Calculated properties

Q: What does r2SCAN+D4 give for ordered KNa0.5Li0.5Te0.5Se0.5 (#24)?
A: The electron effective mass m* is 0.27 m_0.

Task: estimate the BLYP result for MgSiO3 (magnesium metasilicate) (#155).
Answer: electron effective mass m* 0.39 m_0